formula	symmetry	case	method	remark	result
the reaction CH2C* → CH2* + C* on Mo(110)	-	-	harmonic transition-state theory on RPBE//rev-vdW-DF2	-	lg(k_fwd/s⁻¹) at 200 °C 0.7; lg(k_fwd/s⁻¹) at 300 °C 2.9; lg(k_fwd/s⁻¹) at 400 °C 4.4; log10 of the reverse rate constant in s⁻¹ at 300 °C, per site at unit coverages 1.3
wurtzite Ga0.75Sc0.25N with Al on 25% of the cation sites	-	stress-free, one quasi-random Ga24Sc12Al12N48 cell, single domain	DFT (r2SCAN)	the same calculation in r2SCAN+rVV10 missed its lab check	piezoelectric modulus d33 9.7 pm/V; piezoelectric modulus d31 -3.8 pm/V; piezoelectric modulus d15 -2.9 pm/V; clamped-film piezoelectric coefficient d33,f along c 6.31 pm/V
clean ruthenium (0001) surface	-	reaction phenol → OPh* + H* (by O-H scission), A = 1.01 nm² per cell	r²SCAN+rVV10	this method missed its lab check on barriers	surface reaction barrier starting from the adsorbed state 0.41 eV; apparent activation energy relative to the separated reactants -2.51 eV
a-HfO2 (6.7 OH/nm²)	-	C atom (bonded to 2 O and C) of intact adsorbed tBuCOOH, 0.84 nm⁻² coverage	r²SCAN on r²SCAN+rVV10 geometries	one small patch, and a learned potential made the glass; at best metastable, as a reacted form is lower	net Bader charge of the carbon atom in the ground state 1.60 e
SiH2Br2 adsorbed on Mo/Si-terminated tetragonal MoSi2(110)	-	-	optB88-vdW//rev-vdW-DF2	the same calculation in rev-vdW-DF2 missed its lab check; a pose with a barely broken bond is lower; some starts fell apart, so it may be short-lived	E_ads (negative if bound) -1.98 eV; formation energy E_f with respect to gaseous HBr, SiH4 and H2 -3.55 eV
amorphous In-Ga-Zn-O (In:Ga:Zn = 3:1:1)	-	O atom (bonded to 2 In and 2 Ga at 2.01 to 2.19 Å), melt-quench model no. 1, without defects	r²SCAN with semicore states	such values missed their lab check; a learned potential made the glass	oxygen-17 quadrupolar coupling C_Q -0.79 MHz
amorphous In-Zn oxide (In:Zn = 1:1)	-	Zn atom (bonded to 4 O and 1 H; to 4 O without the defect; 1.81 Å from the defect) at interstitial H (charge -1; as H on metal; nearest metals Zn at 1.7 Å, Zn at 1.8 Å, In at 2.8 Å, Zn at 2.9 Å and Zn at 3.1 Å)	LAK on r²SCAN geometries	such values missed their lab check; a learned potential made the glass; usually not the lowest form at this charge	⁶⁷Zn quadrupolar coupling constant C_Q 22.6 MHz
beta-Si3N4	-	substitutional Sb on the N site, charge +1, spin 1/2, on the N site with 3 Si at a mean 1.74 Å, about Cs symmetry, nucleus: Si with 4 N at 1.72 to 1.74 Å, 4.17 Å from the atom with the most spin, mean of 2 alike	r²SCAN on HSE06 geometries	this charge is never the stable one; the isotropic part lacks core polarization	²⁹Si a_iso -10.6 MHz; anisotropic part b of the silicon-29 hyperfine interaction (where A∥ = a + 2b) -1.06 MHz
p(2×2) asymmetric-dimer reconstruction of clean Si(100)	-	C atom (bonded to 3 H and O; one of 4 alike) of intact adsorbed Ti(OMe)4, 0.85 nm⁻² coverage	r²SCAN ΔSCF on r²SCAN+rVV10 geometries	its lab check passed, but had no case like this; less sure, as electrons probably drifted into a level that the hole pulls down	C 1s core-level binding energy (CLBE, from the surface's pre-adsorption vacuum level, aligned to one measured peak) 291.88 eV
sigma 9 asymmetric [1-10] tilt boundary between the (5 5 11) and (1 1 13) faces of two fcc Cu grains	-	-	r²SCAN + Landauer transport	this method missed its lab check; may depend on the cell's size	AR 0.124 fΩ m²; 1 − T̄ for electrons incident from the (5 5 11) grain (T̄ = mean transmission probability) 12.9 %; 1 − T̄ for electrons incident from the (1 1 13) grain (T̄ = mean transmission probability) 11.6 %; Landauer conductance per unit cross-sectional area 0.9850 ×10¹⁵ S/m²
CaAuCd	Pnma	r2SCAN structure, axes b < a < c	HSE06 + Boltzmann transport with a constant relaxation time	the same calculation in r2SCAN missed its lab check on Hall coefficients for a constant mean free path; a component's sign depends on the scattering that is assumed	normal Hall coefficient at 295 K (low field along a, negative for n-type conduction) 3.54 ×10⁻¹⁰ m³/C; 295 K ordinary Hall coeff. (low field, B along b, − for electrons, + for holes) -1.95 ×10⁻¹⁰ m³/C; ordinary part of the weak-field Hall coefficient at 295 K for H//c (RH < 0 if electron-like) -0.058 ×10⁻¹⁰ m³/C; ordinary RH at 295 K (low-field limit, directional average, negative if electron-like) 0.510 ×10⁻¹⁰ m³/C
amorphous SiO2 with 4.1 OH per nm²	-	reaction O-H* + Ru(cymene)(chd) → O-Ru(cymene)(chd·H)* (Ru(cymene)(chd) = (1,3-cyclohexadiene)(p-cymene)ruthenium) at a full inhibitor layer of (dimethylamino)trimethylsilane (bound by SiMe3(NMe2) + H* → SiC3H9* + C2H7N; 2.8 per nm²), 1.45 nm² cell	r²SCAN+rVV10	not checked against measurements; a spectator ligand has slipped on or left its metal; one patch of a glass that a learned potential made; the slab has a lower form	apparent activation energy relative to the separated reactants 2.34 eV; surface reaction barrier starting from the adsorbed state 3.02 eV; increase in TS energy caused by the inhibitor, relative to the uninhibited surface, each at its best site 2.97 eV; final-state energy with products adsorbed, relative to reactants at infinite separation 1.38 eV
aqueous half-reaction [Ir(NH3)(H2O)5]⁴⁺ + e⁻ ⇌ [Ir(NH3)(H2O)5]³⁺	-	-	PBE0-D3(BJ)/SMD//B3LYP-D4 with no outer waters and a literature proton hydration energy	the same calculation in ωB97M-V/SMD missed its lab check; the method's mean absolute error on like measurements is 0.38 V	standard-state reduction potential referenced to SHE 2.94 V
4H-SiC	-	substitutional Ba on the C site, at the 2b Wyckoff position with 4 Si nearest neighbours, average distance 1.88 Å	r²SCAN with HSE06 band edges	a charge may not be stable; the host's gap may be too narrow	trap level Et − Ev (+/2+) 1.94 eV; trap depth Ec − Et (+/2+) 1.20 eV; trap level Et − Ev (0/+) 2.11 eV; trap depth Ec − Et (0/+) 1.03 eV
Ga-substituted 3C-SiC (F-43m) at a doping level of 3.0×10²¹ atoms/cm³ (6.25% of Si lattice positions)	-	periodically repeated neutral dopants, lattice constants fixed at the undoped r2SCAN values, no SOC	TASK on r²SCAN geometries	not checked against measurements	Ω_cell × rms hole–dopant matrix element Mkk′ for k and k′ 1.02 Å⁻¹ apart at 0.17 eV from the band edge 57 eV Å³
IrAl(110), Al/Ir-terminated: cyclo[CCCH2CHCCCHCH]* → cyclo[CCCHCHCCCHCH]* + H*	-	-	r²SCAN+rVV10//rev-vdW-DF2	not checked against measurements	reaction energy for separately adsorbed reactants and products -0.15 eV
gas-phase dissociative electron attachment e⁻ + Co(allyl)(CO)3 → Co(CO)3 + allyl⁻	-	-	PBE0-D3(BJ)//ωB97X-D3(BJ)	not checked against measurements; the double hybrid and the other functionals disagree	reaction threshold energy from thermochemistry at 0 K 1.66 eV
the aqueous cleavage of the Si-O bond of Si(OSiH3)2(OH)-OSiH3 (a cluster model of SiO2) by water (helped by H2PO4⁻)	-	3 further explicit waters, etchant at 1 mol/L, associative path	r²SCAN-D4/SMD//B3LYP-D4	this method missed its lab check	G(reactant complex) − G(separated reactants) at 25 °C 10.3 kJ mol⁻¹; first transition-state free energy referenced to the reactants at infinite separation (silicon–oxygen bond formation, 25 °C) 58.5 kJ mol⁻¹; ΔG for forming the first intermediate, an adduct, from the separate reactants at 25 °C 51.7 kJ mol⁻¹; Gibbs free energy of the second transition state (H transfer) relative to the separated reactants at 25 °C 46.3 kJ mol⁻¹; relative Gibbs energy of the adduct INT2 (25 °C, separated reactants as zero) 42.5 kJ mol⁻¹; Gibbs free energy of the third intermediate (adduct) relative to the separated reactants at 25 °C 53.7 kJ mol⁻¹
anatase-based superlattice with TiO2 and HfO2 layers parallel to the (001) plane	-	3 and 1 cation planes in turn, stress-free, space group C2, the ideal anatase cell's axes a ≤ b	r²SCAN+rVV10	not checked against measurements; its symmetry isn't settled	lattice constant a 3.836 Å; unit-cell dimension b 3.836 Å; c-axis length 9.767 Å; volume per f.u. 35.93 Å³; maximum deviation from 90° of the angles between lattice vectors 0.1 degrees
amorphous InGaZnO4 generated with a cooling rate of 270 K/ps	-	Ga atom (neighbours O at 1.87, 1.87 and 1.91 Å; H at 1.51 Å; nearest metal In at 2.96 Å; 1.51 Å from the defect) at an O vacancy holding one H (charge -1; as H on metal; the missing O was bonded to 2 In and 1 Ga; nearest metals Zn at 1.7 Å, In at 2.0 Å, In at 2.5 Å, Zn at 3.0 Å and Ga at 3.5 Å)	HSE06 on r²SCAN geometries	such values missed their lab check; a learned potential made the glass; it may ionize in a larger cell; metals trap two of the electrons, and in HSE06 such forms are almost never as stable as charge +1	quadrupole interaction constant C_Q of the ⁷¹Ga nucleus -39.9 MHz; electric-field-gradient (EFG) asymmetry η 0.34
aqueous equilibrium [AsO3(OH)]²⁻ ⇌ [AsO4]³⁻ + H⁺	-	-	LC-ωPBE-D3(BJ)/SMD//B3LYP-D4 with no outer waters and a literature proton hydration energy	the same calculation in ωB97M-V/SMD missed its lab check; the method's mean absolute error on like measurements is 4.1 log units	acid dissociation constant (pKa) at 25 °C 22.6
polar orthorhombic (Pca21) HfO2 with Cd on 6.25% of the cation sites and compensating vacancies on 3.12% of the O sites	-	stress-free, one quasi-random Hf30Cd2O62 cell, single domain, axis 1 the long one and 3 along the polarization as counted from fluorite	DFT (LDA)	not checked against measurements	elastic constant C44 83 GPa; elastic constant C55 86 GPa; elastic constant C66 119 GPa
gas-phase dissociative electron attachment e⁻ + MoO2Cl2(SMe2) → MoO2Cl2⁻ + Me2S	-	-	B2GP-PLYP-D3(BJ)//ωB97X-D3(BJ)	not checked against measurements	reaction threshold energy from thermochemistry at 0 K -1.69 eV
gaseous As(SiH3)2⁺	-	singlet, rearranged, cation of: bis(silyl)arsenic	ωB97X-D3(BJ)	-	Hirshfeld charge q(As) 0.17 e
WOCl4	I4, no. 79	-	RPBE//rev-vdW-DF2	has imaginary modes; on a k-mesh that can miss the band edges	calculated Eg 1.93 eV
amorphous In-Ga-Zn-O (In:Ga:Zn = 5:1:3)	-	O atom (bonded to 4 In; 3.11 Å from the defect) at an O vacancy (charge 0; the missing O was bonded to 2 In and 1 Zn; nearest metals In at 1.4 Å, In at 2.1 Å, Zn at 2.2 Å, In at 3.2 Å and Zn at 3.3 Å)	DFT (r2SCAN)	not checked against measurements; a learned potential made the glass; with the core hole its sign may differ	O 1s XPS binding energy shift (initial-state approximation) referenced to the mean of all O sites in the defect-free film 0.43 eV; ΔEB(O 1s, initial state) with respect to the same site in the defect-free cell -0.10 eV
Ni-Al compound Ni2Al3	P-3m1, no. 164	O atoms dispersed at random in the lattice interstices, 12.0 defects per 100 lattice sites, starting position selected by DFT screening	DFT-PBEsol	the interstitials may not be on their most stable site; many interstitials left their starting site; not fully relaxed	D_calc 4.79 g/cm^3; relative volume difference from the pristine crystal with the same number of sites (uncertain by 0.5 percentage points or more) 7.0 %
YRu2Ge2 (yttrium ruthenium germanide)	I4/mmm, no. 139	geometry optimized at the r²SCAN level	PBEsol + Boltzmann transport with a constant mean free path	the same calculation in r2SCAN missed its lab check	normal Hall coefficient at 295 K (low field along a, negative for n-type conduction) 1.30 ×10⁻¹⁰ m³/C; ordinary part of the weak-field Hall coefficient at 295 K for H//c (RH < 0 if electron-like) 2.32 ×10⁻¹⁰ m³/C; ordinary RH at 295 K (low-field limit, directional average, negative if electron-like) 1.64 ×10⁻¹⁰ m³/C
dissociative electron capture by gaseous CoF(CO)3 to form the CoF(CO)2⁻ anion and neutral CO	-	-	ωB97M-V//ωB97X-D3(BJ)	not checked against measurements; a ground state's spin is unsure; spin-contaminated	reaction threshold energy from thermochemistry at 0 K -0.62 eV
clean GaN(10-10)	-	reaction Si (adatom) + Ga (top layer) → Si (top layer) + Ga (adatom) (incorporation of an adatom), 1.32 nm² cell	HSE06-D3(BJ)//r²SCAN+rVV10	not checked against measurements	incorporation energy (negative if favourable) -1.62 eV
gas-phase dissociative ionization e⁻ + SnH2(OMe2) → SnH2⁺ (as loosely held pieces) + Me2O + 2 e⁻	-	-	B2GP-PLYP-D3(BJ)//ωB97X-D3(BJ)	not checked against measurements	reaction threshold energy from thermochemistry at 0 K 8.30 eV
gas-phase reaction Ru(C2H5)Cp(CO)2 + SiCl(OSiH3)3 → RuCpCl(CO)2 + Si(OSiH3)3(CH2CH3)	-	second reactant: a molecular model of a chloride; surface modeled: silica	ωB97M-V//ωB97X-D3(BJ)	not checked against measurements	enthalpy of reaction at 298 K -5.6 kJ mol⁻¹; reaction Gibbs free energy (T = 100 °C, p = 1 bar) -2.7 kJ mol⁻¹; reaction Gibbs free energy (T = 200 °C, p = 1 bar) -2.3 kJ mol⁻¹; reaction Gibbs free energy (T = 300 °C, p = 1 bar) -1.9 kJ mol⁻¹; reaction Gibbs free energy (T = 400 °C, p = 1 bar) -1.6 kJ mol⁻¹